First-principles data

According to PBE0, the Nb(Hf)–O(i) pair in monoclinic hafnia (P2_1/c) (remark: the host may rearrange around Nb_Hf–O_i(-3)) has a pairing energy (Nb(Hf)^- + O(i)^2- -> (Nb(Hf)-O(i))^3-, positive means attraction) of -0.07 eV.

At the DFT-r2SCAN level, monoclinic CoIrSb6 (C2/m) shows an Ir-site Vzz of -4.34 ×10²¹ V/m², a ηQ(Ir) of 0.45, a magnitude of CQ(Ir) of 85.7 MHz and a highest zero-field quadrupole resonance frequency of the Ir nuclei of 44.3 MHz.

At the r2SCAN+U level, monoclinic EuHfSi2O7 (C2) shows a Curie temp. of 0.48 K, a molecular-field ordering temperature of 0.61 K, a θCW of 0.61 K, an energy width of the spin-wave spectrum of 0.064 meV, a spin-wave stiffness of 0.25 meV Å² and an Aex of 0.01 pJ/m.

At the r2SCAN with spin–orbit coupling level, orthorhombic Ni7Pt5 (C222) shows a MAE/V of 0.43 MJ/m³, a MCA energy of 0.059 meV per magnetic atom and a μ₀H_a of 2.1 T.

According to r2SCAN with HSE06 band edges, the point defect Al(Hf) in triclinic Hf7ZrO16 (P1) (at (0.53, 0.03, 0.56) on Wyckoff site 1a, growth optimized to form this defect) has an energy of formation for net charge 0 with the electron chemical potential at the VBM of 2.67 eV and an energy of formation for net charge -1 with the electron chemical potential at the VBM of 3.71 eV.

According to GW (G0W0 from r2SCAN), tetragonal AgCuIn2Te4 (I-4) has a calculated min. direct gap of 0.96 eV, a calculated Eg (with SOC) of 0.77 eV and a calculated lowest direct energy gap with spin–orbit effects of 0.77 eV.

According to DFT-HSE06, monoclinic Co2MnO6 (C2/m) has a largest magnitude of the magnetisation integrated over one Mn-centred atomic sphere of 2.66 μ_B and a largest magnitude of the magnetisation integrated over one Co-centred atomic sphere of 1.06 μ_B.

At the DFT-r2SCAN level, the 193Ir Mössbauer effect in tetragonal EuIrGe3 (I4mm) shows a QS(Ir) of -0.68 mm/s, an Ir-site Vzz of -4.43 ×10²¹ V/m² and a ηQ(Ir) of 0.03.

At the DFT-r2SCAN level, rhombohedral TaV2MoO6 (R3) shows an AFM ordering temperature (TN) of 472 K, an energy width of the spin-wave spectrum of 289 meV, a maximum spin wave speed c_max of 17 km/s and a minimum spin-wave velocity of 6.2 km/s.

According to DFT-r2SCAN, monoclinic LaCOB (Ca4LaO(BO3)3) (Cm) has a polaron mass for electrons of 2.1 m_e.

At the DFT-r2SCAN level, Mg4Pd2PtAu (R-3m) shows an Au-site Vzz of 1.20 ×10²¹ V/m², a ηQ(Au) of 0.00, a magnitude of CQ(Au) of 15.9 MHz and a highest zero-field quadrupole resonance frequency of the Au nuclei of 7.93 MHz.

According to DFT-r2SCAN, Ru2Si on Ga2AsP(110) has an interfacial energy of 0.15 J m⁻².

At the DFT-r2SCAN level, rhombohedral CeAlH6 (R-3) shows a nearest-neighbour Al–H distance of 1.72 angstrom and a nearest-neighbour Ce–H distance of 2.40 angstrom.

At the r2SCAN+rVV10 level, monolayer InSe on Bi(01-12) shows an interfacial separation d_int of 3.39 angstrom.

According to DFT-r2SCAN, the a-Ti0.8Y0.2O1.9/single-layer MoS2 heterojunction (remark: a learned potential made the glass; this method failed its lab check) has a density of the dielectric of 3.843 g/cm^3 and a relative permittivity of the insulating film at optical frequencies of 4.634.

At the G0W0 from PBE level, orthorhombic Tl2Cu2SnS4 (Ibam) (geometry optimized with r2SCAN) shows a calculated min. direct gap of 1.56 eV.

According to r2SCAN with HSE06 band edges, the point defect F(O) in monoclinic tin niobate (SnNb2O6) (C2/c) (Wyckoff position 8f (0.14, 0.46, 0.93), at the chemical potential limit most favorable to the defect) (remark: further charges may be stable) has an energy of formation for net charge +1 with the electron chemical potential at the VBM of -1.37 eV and an energy of formation for net charge 0 with the electron chemical potential at the VBM of 0.74 eV.

At the DFT-r2SCAN level, tetragonal Sr4SnRuO8 (P4/mmm) shows a Curie temp. of 77 K.

At the r2SCAN with HSE06 band edges level, the point defect La(Ba) in orthorhombic Ba4RhSbO8 (Cmmm) (most favourable growth environment for this defect, position 4i, (x, y, z) = (0, 0.35, 0)) (remark: further charges may be stable) shows a formation energy with the Fermi level at midgap of 0.83 eV.

At the DFT-r2SCAN level, YZr3 (P-6m2) shows an unscreened plasma frequency of 2.70 eV, a root mean square (RMS) electron velocity on the Fermi surface of 2.64 ×10⁵ m/s, a ρλ of 21.4 ×10⁻¹⁶ Ω m², a minimum unscreened plasma frequency of 1.86 eV, a largest intraband plasma frequency of 3.04 eV and a ρ × λ (best axis) of 18.4 ×10⁻¹⁶ Ω m².

According to r2SCAN with HSE06 band edges, the point defect Sb(Ge) in olivine magnesium orthogermanate (under the most favorable growth conditions for the defect) has an energy of formation for net charge +1 with the electron chemical potential at the VBM of -1.36 eV, an energy of formation for net charge 0 with the electron chemical potential at the VBM of 2.28 eV and an energy of formation for net charge -1 with the electron chemical potential at the VBM of 6.65 eV.

According to DFT-r2SCAN, trigonal SrCaCu2Ge2 (P-3m1) has a daylight transmittance of a 10 nm film of 32 %.

At the DFT-r2SCAN level, orthorhombic Y6Co2Ru (Immm) shows a θCW of 132 K.

At the DFT-r2SCAN level, tetragonal Be2GeSiN4 (I-4) (remark: signs depend on the cell's orientation) shows a r51 (electronic contribution) of 0.06 pm/V, a r63 (electronic contribution) of 0.55 pm/V, a r13 (electronic contribution) of 0.06 pm/V and a r41 (electronic contribution) of 0.54 pm/V.

At the DFT-r2SCAN level, monoclinic MgZn3S4 (Pm) shows a one-dimensional rms displacement of Mg atoms at 0 K of 0.058 angstrom, a one-dimensional rms displacement of Zn atoms at 0 K of 0.048 angstrom and a one-dimensional rms displacement of S atoms at 0 K of 0.050 angstrom.

According to DFT-r2SCAN, rhombohedral AlTa3(PO4)6 (R3) (temperature: 300 K) has a κ-weighted median phonon speed of 3.0 km/s.

At the r2SCAN with spin–orbit coupling level, cementite (Fe3C) (Pnma) shows a local orbital moment on C for spin quantisation along the a axis of -0.002 μ_B and a mL(C) with spins along the c direction of -0.002 μ_B.

According to DFT-r2SCAN, the 197Au Mössbauer effect in tetragonal Mg2PdAu4Zn (P4/mmm) has a QS(Au) of -0.95 mm/s, an Au-site Vzz of -8.43 ×10²¹ V/m² and a ηQ(Au) of 0.60.

According to DFT-r2SCAN, Ba2Au4In2Ga (I4/mmm) has an Au-site Vzz of -27.9 ×10²¹ V/m² and a ηQ(Au) of 0.28.

According to r2SCAN with spin–orbit coupling, triclinic C12H12Br6N6Re (P-1) has a Re orbital moment for magnetization along [1 −0.41 −0.11] of -0.054 μ_B and a Re orbital moment for magnetization along [0.48 1 −0.86] of -0.064 μ_B.

At the r2SCAN with HSE06 band edges level, titanium-site vanadium in rutile (titania) (under the most favorable growth conditions for the defect) shows an energy of formation for net charge +1 with the electron chemical potential at the VBM of -1.71 eV and an energy of formation for net charge 0 with the electron chemical potential at the VBM of 0.13 eV.

At the r2SCAN+rVV10 level, orthorhombic FrHgPo (Immm) shows a Hg-site Vzz of 53.7 ×10²¹ V/m², a ηQ(Hg) of 0.22, a magnitude of CQ(Hg) of 502 MHz and a highest zero-field quadrupole resonance frequency of the Hg nuclei of 253 MHz.